the CaGaNi2 (10-10) surface (No. 194) (3.5 Å film) was studied in GGA-PBEsol (remark: doubtful), where its N(E) within ~0.2 eV of EF equals 0.883 states/eV per atom.
A substitutional S impurity at the Cl site (site 2 of 2) in AuCl2IRb4 (No. 10) (1 in 8) was studied in RS-DDH (remark: doubtful), where its theoretical largest gap near EF equals 2.830 eV.
the LaP2Ru2 (101) surface (No. 139) (11.3 Å film) was studied in DFT-LDA, where its N(E) within ~0.2 eV of EF equals 0.717 states/eV per atom.
Within HSE06 hybrid DFT, NNbTaZr (No. 129) is found to have an atomic volume of 15.3 A^3/atom.
Within HSE06 hybrid DFT, Sn substituting for C in Ge6Si3C (I-4m2) (1 in 5) is found to have a substitution energy of -3.19 eV.
Within WC, the neutral H vacancy (next to 1 S) in Cs2H2SSe (No. 1) (36-atom cell) (remark: doubtful: differences from other cells or methods may come from unequal k-meshes, smearings or other settings) is found to have a highest spin magnetic moment among all atomic sites of 0.787 Bohr magnetons.
Within HSE06 hybrid DFT, the (10-10) surface of Y3PBi2 (P-3m1) (14.6 Å film) (remark: doubtful: it includes the strain energy of another functional's geometry) is found to have a surface energy of 1.30 J/m^2.
Bi2CN17 (No. 1) (close pair) was studied in rVV10 (remark: doubtful: the cell isn't fully relaxed), where its theoretical largest gap near EF equals 0.842 eV and its theoretical energy separation between the highest filled and lowest empty states equals 0.624 eV.
MoSb2Y6 (No. 189) was studied in GGA-PBEsol, where its N(E) within ~0.2 eV of EF equals 0.785 states/eV per atom.
C4TaTi4V3 (No. 160) was studied in HISS, where its N(E) within ~0.4 eV of EF equals 0.500 states/eV per atom.
Within r2SCAN meta-GGA, ordered In0.75Al0.25Sb (No. 160) is found to have a theoretical largest gap near EF of 0.406 eV and a theoretical energy separation between the highest filled and lowest empty states of 0.406 eV.
Within rev-vdW-DF2, MoNbS2Se2 (No. 187) is found to have a N(E) within ~0.4 eV of EF of 0.504 states/eV per atom.
TiVO4 (Pmma) was studied in r2SCAN+rVV10 (remark: doubtful: it includes the strain energy of another functional's geometry), where its enthalpy of formation equals -2.99 eV/atom.
Sn substituting for Sb (next to 1 Ga and 3 In) in In2Ga4AlSb7 (Imm2) (1 in 14) was studied in HSE06 hybrid DFT (remark: doubtful: the cell isn't fully relaxed), where its substitution energy equals 1.04 eV.
A substitutional Ge impurity at the C site (next to 3 Ta and 3 V) in C5Ta3V2 (No. 12) (1 in 15) was studied in r2SCAN+SOC, where its N(E) within ~0.4 eV of EF equals 0.349 states/eV per atom.
Within GGA-PBEsol, a substitutional Sb impurity at the Te site in Cs2F4OTe (No. 63) (1 in 4) is found to have a M_tot per cell of 1 Bohr magnetons and a highest spin magnetic moment among all atomic sites of 0.122 Bohr magnetons.
Within HSE06 hybrid DFT, RuH (Fm-3m) is found to have a N(E) within ~0.4 eV of EF of 0.428 states/eV per atom.
the CoCrRh2 (100) surface (No. 139) (7.4 Å film) was studied in HSE06 hybrid DFT (remark: doubtful: it includes the strain energy of another functional's geometry), where its surface energy equals 2.05 J/m^2.
Within r2SCAN meta-GGA, the CrB-type BNb (100) surface (No. 63) (9.8 Å film) is found to have a N(E) within ~0.2 eV of EF of 0.444 states/eV per atom.
Within PET-OMat-S (machine-learned potential), the CuNi2Ru2 (110) surface (No. 139) (3.7 Å film) is found to have a surface energy of 2.34 J/m^2.
Within HSEsol, the AlP3Si (100) surface (No. 62) (11.7 Å film) (remark: doubtful: it includes the strain energy of another functional's geometry) is found to have a surface energy of 1.00 J/m^2.
A substitutional Be impurity at the C site in C2N4Si (No. 224) (1 in 16) was studied in GGA-PBEsol, where its M_tot per cell equals 2 Bohr magnetons and its highest spin magnetic moment among all atomic sites equals 0.477 Bohr magnetons.
Within SCAN+rVV10, a substitutional Y impurity at the Ti site in AgTi2 (No. 139) (1 in 18) (remark: doubtful: it includes the strain energy of another functional's geometry) is found to have a substitution energy of 0.84 eV.
Within r2SCAN+SOC, MoV6W5 (No. 71) (remark: doubtful: it includes the strain energy of another functional's geometry) is found to have an enthalpy of formation of -0.08 eV/atom.